When Ru diffusion along the coincidence interface of Rh(111) with Si-terminated 3C-SiC(111) (matched at 4:3 surface cells, rotated by 30°, SiC strained by 0.7% and 0.7%) is calculated with r2SCAN (remark: this method missed its lab check; an idealized interface; not relaxed in its magnetic state), the energy of the segregated solute minus that at its most stable site in bulk Rh is 0.00 eV.

When Mo diffusion along the Σ3 (112)[1-10] symmetric tilt grain boundary in fcc Rh is calculated with PBEsol (remark: the same calculation in r2SCAN missed its lab check), the energy of the segregated solute minus that at its most stable site in bulk Rh is -0.07 eV.

We ran r2SCAN on Ta diffusion along the coincidence interface of Rh(111) with N-terminated TiN(111) (matched at 16:13 surface cells, rotated by 13.9°, TiN strained by -0.4% and -0.4%) (remark: this method missed its lab check; an idealized interface) and found that its energy of the segregated solute minus that at its most stable site in bulk Rh is -0.95 eV.

We ran PBEsol on Pt diffusion along the coincidence interface of Rh(111) with Al-terminated α-Al2O3(0001) (matched at 3:1 surface cells, rotated by 30°, Al2O3 strained by -2.2% and -2.2%) (remark: the same calculation in r2SCAN missed its lab check; an idealized interface; the cell's two interfaces act on each other across the thin layer) and found that its energy of the segregated solute minus that at its most stable site in bulk Rh is 0.02 eV.